DFT results

Within PBEsol on r²SCAN+rVV10 geometries, rutile TiO2 with 4 Sc for Ti and 4 Ta for Ti in 8 formula units (lowest arrangement found, stress-free, space group P-421m, the ideal rutile cell's axes a ≤ b) (remark: not checked against measurements) is found to have a mean Born effective charge of Sc along a of 4.04 e, a mean Born effective charge of Sc along b of 4.04 e, a mean Born effective charge of Sc along c of 5.12 e, a mean Born effective charge of Ta along a of 7.14 e, a mean Born effective charge of Ta along b of 7.14 e and a mean Born effective charge of Ta along c of 7.26 e. a (111) superlattice composed of the perovskites SrTiO$_3$ and LaScO$_3$ (1 and 1 cation planes in turn, stress-free, space group Pc, pseudocubic axes a ≤ b ≤ c) was studied in PBEsol on r²SCAN+rVV10 geometries (remark: not checked against measurements), where its mean Born effective charge of Sc along a equals 4.69 e, its mean Born effective charge of Sc along b equals 4.69 e, its mean Born effective charge of Sc along c equals 4.69 e, its mean Born effective charge of Ti along a equals 5.94 e, its mean Born effective charge of Ti along b equals 5.92 e and its mean Born effective charge of Ti along c equals 5.92 e.